Computed values

- lead selenide, 2D form, biaxial in-plane strain ε = +1.2%: LAK ionization potential 4.65 eV
- cubic perovskite calcium titanate, external pressure of 1.5 GPa: LAK (remark: doubtful) directionally averaged hole effective mass (harmonic mean) 1.184 m₀